reaction AlH2(EtCp)* → AlH(EtCp)* + H* on Al/Ni-terminated NiAl(110) | RPBE//rev-vdW-DF2 (remark: this method puts whole depositions too far uphill) | reaction energy with each species adsorbed separately: -0.04 eV